DFT results

When a (0001) surface slab of Fe2Co2Ge (about 12 Å thick, orientation given in the ordered crystal's axes, with manganese in place of the outermost iron) is calculated with GAM, the work function Φ is 3.61 eV.

We ran AM05 on a (10-10)-oriented surface of Nb2Ru (P-3m1) (d_slab = 3.9 Å) and found that its work function Φ is 3.41 eV.

We ran AM05 on a (100)-oriented surface of NbSn2 (I4/mmm) (d_slab = 7.3 Å) and found that its work function Φ is 3.97 eV.

When a (10-11)-oriented surface of HfCo2P2 (P-3m1) (d_slab = 13.9 Å) is calculated with HISS, the work function Φ is 4.64 eV.

We ran r2SCAN on a (10-10)-oriented surface of HfZr2Ru3 (P-3m1) (d_slab = 3.9 Å) and found that its work function Φ is 3.69 eV.

When a (11-20) surface slab of RuAgCu2 (film thickness ~8 Å) is calculated with r2SCAN (remark: doubtful), the work function Φ is 4.27 eV.

We ran r2SCAN+rVV10+SOC on a (11-20)-oriented surface of ScPt4Al3 (R-3m) (d_slab = 10.7 Å) and found that its work function Φ is 4.78 eV.

When a (110)-oriented surface of TaPt (P4/mmm) (d_slab = 17.8 Å) is calculated with PBEsol, the work function Φ is 4.58 eV.

We ran PBEsol+D3(BJ) on a (010)-oriented surface of CuGe2P3 (Cc) (d_slab = 17.0 Å) (remark: doubtful) and found that its work function Φ is 4.82 eV.

We ran r2SCAN+rVV10 on a (001)-oriented surface of MgZrRh (Pnma) (d_slab = 4.1 Å) and found that its work function Φ is 2.89 eV.

We ran r2SCAN on a (110)-oriented surface of Pd8Sn (I4/mmm) (d_slab = 11.7 Å) and found that its work function Φ is 4.91 eV.

When a (110)-oriented surface of La4PdAg3 (P4/mmm) (d_slab = 13.2 Å) is calculated with r2SCAN, the work function Φ is 2.80 eV.

When a (001)-oriented surface of Ti3CoSi2 (Pnnm) (d_slab = 11.2 Å) is calculated with AM05, the work function Φ is 3.62 eV.

We ran HSE06 on a (101)-oriented surface of Ti5Rh4Pt (P4/mmm) (d_slab = 11.4 Å) and found that its work function Φ is 3.87 eV.

We ran rMS-RPBEl on a (100)-oriented surface of W2IrRh (I4/mmm) (d_slab = 9.7 Å) and found that its work function Φ is 4.51 eV.

When a (010)-oriented surface of Al2AsSb (R-3m) (d_slab = 5.7 Å) is calculated with optB88-vdW, the work function Φ is 4.21 eV.

We ran PBEsol on a (101)-oriented surface of Zr3NbPd2 (P4/mmm) (d_slab = 12.7 Å) and found that its work function Φ is 3.97 eV.

When a (101)-oriented surface of Hf3Si2 (P4/mbm) (d_slab = 6.4 Å) is calculated with HSE06, the work function Φ is 3.71 eV.

We ran HSE06 on a (010)-oriented surface of NbRuP (Pnma) (d_slab = 3.7 Å) and found that its work function Φ is 4.49 eV.

When a (100)-oriented surface of MgPt5Al2 (I4/mmm) (d_slab = 8.0 Å) is calculated with HSE12, the work function Φ is 4.68 eV.

We ran PBEsol on a (100)-oriented surface of IrRhGe4 (I4_1/amd) (d_slab = 8.3 Å) and found that its work function Φ is 4.73 eV.

When a (100)-oriented surface of MgCoGe (P4/nmm) (d_slab = 17.3 Å) is calculated with r2SCAN, the work function Φ is 4.33 eV.

When a (110)-oriented surface of La2FeGe4 (Amm2) (d_slab = 7.6 Å) is calculated with HSE06 (remark: doubtful), the work function Φ is 3.40 eV.

We ran r2SCAN+rVV10 on the (101) surface of Fe4Rh5Cu (P4/mmm) (8.8 Å film) and found that its work function Φ is 4.13 eV.